Calculated properties

## ordered In0.5Al0.5P in Pmm2
GGA-PBEsol results
lowest optical phonon at the zone centre (negative if imaginary): 52.29 cm⁻¹
mean lattice thermal conductivity at 300 K: 24.15 W/(m K)
mean lattice thermal conductivity at 300 K with a single isotope of each element: 24.20 W/(m K)